First-principles data

| formula | symmetry | system | theory | volume [Å³ per atom] |
|---|---|---|---|---|
| trigonal SSe5Sn3 | P3m1, trigonal | under 2 GPa | r2SCAN+D3(BJ) | 24.2 |